Calculated properties

a-SiO2 (4.1 OH/nm²), O atom (in a molecule with no bond to the surface; bonded to H and C; donating an H bond to O) of intact adsorbed CF3COOH, at a coverage of 0.69/nm²
functional: r²SCAN ΔSCF on r²SCAN+rVV10 geometries
remark: its lab check passed, but had no case like this; one small patch, and a learned potential made the glass; the surface is metastable, as it has a lower form
core-level O 1s binding energy (from the vacuum level of the adsorbate-free surface, calibrated to one measured line): 540.12 eV
core-level O 1s binding-energy shift (relative to the substrate's own line): 1.91 eV
initial-state part of the O 1s shift (relative to the substrate's own line): 1.48 eV
final-state (screening) part of the O 1s shift (relative to the substrate's own line): 0.43 eV

fluorinated m-HfO2(-111) slab with 18.3 F atoms per nm² of surface, O atom (bonded to H and C; donating an H bond to F) of intact adsorbed acetic acid, at a coverage of 0.76/nm²
functional: PBEsol ΔSCF on r²SCAN+rVV10 geometries
remark: its lab check passed, but had no case like this; the surface is metastable, as it has a lower form; a bond of the surface opens
core-level O 1s binding energy (from the vacuum level of the adsorbate-free surface, calibrated to one measured line): 540.55 eV
core-level O 1s binding-energy shift (relative to the substrate's own line): 2.72 eV

a-Al2O3 (7.2 OH/nm²), surface O atom (bonded to 3 Al; accepting an H bond from O; 2.9 Å below the adsorbate-free surface's top heavy atom) beside intact adsorbed SiH2Cl2, at a coverage of 0.90/nm²
functional: HSE06 ΔSCF on r²SCAN+rVV10 geometries
remark: its lab check passed, but had no case like this; one small patch, and a learned potential made the glass; the surface is metastable, as it has a lower form; a bond of the surface opens
core-level O 1s binding energy (from the vacuum level of the adsorbate-free surface, calibrated to one measured line): 536.01 eV
core-level O 1s binding-energy shift (relative to the substrate's own line): 0.02 eV